Simulation summary

KLaBaF6 (space group P-6), in the KLaPbF6 lattice | DFT-LDA | calculated lowest direct band-gap energy E_dir 6.724 eV
hexagonal CoNiP (space group P-62m) | AM05 | density of states within about 0.2 eV of the Fermi energy 0.685 states/eV per atom
TiRh2 (space group P2/m) | r²SCAN | density of states within about 0.4 eV of the Fermi energy 0.652 states/eV per atom
Rb2PdF3Cl (space group Amm2) | mBEEF (remark: doubtful) | hole conductivity effective mass (directional harmonic mean) 2.498 m_0